Computed values

| compound | symmetry | case | method | remark | result |
|---|---|---|---|---|---|
| In-Ga-O in the amorphous phase (In:Ga at. ratio 3:1) | - | O atom (bonded to 3 In and 1 Ga; 3.65 Å from the defect) at interstitial H (charge +1; as a hydroxyl; nearest metals Ga at 2.5 Å, In at 2.7 Å, Ga at 2.9 Å, Ga at 3.2 Å and In at 3.2 Å) | LAK on r²SCAN geometries | such values missed their lab check; a learned potential made the glass | quadrupole coupling C_Q of ¹⁷O -3.41 MHz |
| a free-standing (001) film of 6 cation layers cut from polar orthorhombic (Pca21) HfO2 | - | polar axis c, with 1 HCl taken up on each face per 26 Å² cell, faces named by its polarization as cut | PBEsol on r²SCAN+rVV10 geometries | not checked against measurements | energy of the crystal that it was cut from relative to the bulk monoclinic (P21/c) phase 60.0 meV per cation |
| 4H-silicon carbide | - | interstitial Co (Co_{i}), net spin 2 μB at charge +1 and 1 μB at charge 0, in a metastable form at charge 0 | DD-r²SCAN + one-dimensional multiphonon theory with HSE06 coupling | one charge is never the lowest (negative U); one vibration describes it poorly; from an extrapolated curve; other routes probably dominate; such values missed their lab check badly, and real capture can be far faster | direct multiphonon capture cross-section at 300 K (electron capture at charge +1) 2.4e-14 cm² |
| W (110), bare | - | reaction HfI4 → HfI3* + I*, 1.13 nm² cell, gas at 10 Pa | transition-state theory on rev-vdW-DF2//r²SCAN+rVV10 | this method missed its lab check on sticking probabilities | Arrhenius activation energy of the reaction from the adsorbed state (250 °C) 0.22 eV; log10 of the rate constant of the reaction from the adsorbed state in s⁻¹ (250 °C) 10.1; log10 of the forward rate per site in s⁻¹, ignoring the reverse reaction (250 °C) 3.9 |
| gas-phase dissociative electron attachment e⁻ + GaCl(OiPr) → GaCl + OiPr⁻ | - | - | ωB97M-V//ωB97X-D3(BJ) | not checked against measurements | thermochemical threshold energy at 0 K -0.28 eV |
| HfSiO4 | I41/amd | vacancy of O next to interstitial H, charge 0, spin 1/2, about Cs symmetry, nucleus: Hf with 7 O at 2.10 to 2.31 Å and 1 H at 2.33 Å, 3.66 Å from the atom with the most spin | HSE06 | hardly checked against measurements for such a metal; this charge is never the stable one; the orbital term is left out, and may be large; the isotropic part lacks core polarization | isotropic ¹⁷⁷Hf hyperfine coupling a 80.7 MHz; axial ¹⁷⁷Hf hyperfine coupling b (A∥ = a + 2b) 8.90 MHz |
| breakdown of CH2C already adsorbed on Ni/Si-terminated NiSi(111) into CH2* and adsorbed C | - | - | rev-vdW-DF2 | the saddle has no imaginary mode on a rigid slab | C-C distance in the transition state (breaking bond) 2.26 Å; net Bader charge on the adsorbate in the transition state -2.43 e; zero-point correction to the forward barrier -0.08 eV |
| SiO2 on the polar faces of GaN | - | N atom (bonded to 1 Si at 1.80 Å and 3 Ga at 1.94 to 1.97 Å; 0.7 Å into the GaN from the interface at the N face (000-1) of GaN) in a stack | HSE06 ΔSCF | atoms' shifts narrowly missed their lab check; one small model of the interface | core-level N 1s binding-energy shift (relative to the mean line inside the GaN) 0.31 eV |
| amorphous In-Ga-Zn oxide (In:Ga:Zn = 1:2:1) | - | Ga atom (bonded to 4 O; 2.34 Å from the defect) at interstitial H (charge -1; as a hydroxyl; nearest metals Ga at 2.3 Å, Zn at 2.3 Å, In at 2.6 Å, Ga at 2.8 Å and Ga at 3.0 Å) | r2SCAN | such values missed their lab check; a learned potential made the glass; it may ionize in a larger cell; metals trap two of the electrons, and in HSE06 such forms are almost never as stable as charge +1 | quadrupole coupling C_Q of ⁷¹Ga -16.2 MHz; field-gradient asymmetry η 0.35 |
| gaseous RuHCl | - | name: chlorohydridoruthenium | ωB97M-V//ωB97X-D3(BJ) | not checked against measurements; a ground state's spin is unsure | vertical ionization energy 9.97 eV; adiabatic ionization energy 8.48 eV; vertical electron affinity 2.23 eV; adiabatic electron affinity 2.36 eV |
| supported Ti_3 cluster on bare MgO(100) | - | lowest form found, unreacted with the surface | r²SCAN+rVV10 | this method missed its lab check | binding energy per atom against isolated adatoms (positive if bound) 0.95 eV; energy to detach one atom as an isolated adatom 1.61 eV; energy per atom relative to the bulk metal 2.39 eV; binding energy per atom against free atoms (positive if bound) 2.48 eV |
| bare anatase TiO2(101) | - | etch step SOCl2(g) → Cl (on 1 Ti) + SOCl (on 1 O and 1 Ti) (SOCl2 breaking its S-Cl bond), 1.16 nm² cell | transition-state theory on HSE06-D3(BJ)//r²SCAN+rVV10 | not checked against measurements | log10 of the rate of crossing the barrier in s⁻¹ (from the gas at 1 Torr, per free site, 250 °C) 2.8; log10 of the rate of crossing the barrier in s⁻¹ (from the gas at 1 Torr, per free site, 600 °C) 1.9; log10 of the rate constant of crossing the barrier in s⁻¹ (from the adsorbed state, 25 °C) 2.2; log10 of the rate constant of crossing the barrier in s⁻¹ (from the adsorbed state, 250 °C) 6.4; log10 of the rate constant of crossing the barrier in s⁻¹ (from the adsorbed state, 600 °C) 8.7 |